- monoclinic Se2 Si1 (P2_1/c), substitutional Ag impurity at the Si site (AgSi) (site 1 of 2), x_Ag = 6.25%: r2SCAN+D3(BJ) average of the 4 shortest interatomic distances from the doping site 2.620 Å, per-atom volume change ΔV/V0 0.199 %